DFT results

1. ordered Y3Al0.5Ga0.5C (space group No. 225): MS-B86bl volume 23.4 Å³/atom
2. K2LiScI2Br4 (space group No. 87), (110) in-plane biaxial strain of -0.75%: PBEsol (remark: without LO-TO splitting) top optical phonon 264 cm-1